Simulation summary

Within HISS, (V_O + Cl) near the interface of amorphous SiO₂ with overlying monoclinic HfO₂(001) (0.2 Å from interface 1, on the monoclinic HfO₂ side) (remark: one site in one model; a metastable level in HSE06; the defect moves or rebonds away from this site; includes a wider rearrangement of the stack; its depth differs with its charge; the same calculation in HSE06 missed its lab check) is found to have a CTL (+1/0) relative to the m-HfO₂ VBM of 5.45 eV and a CTL (0/-1) relative to the m-HfO₂ VBM of 4.69 eV.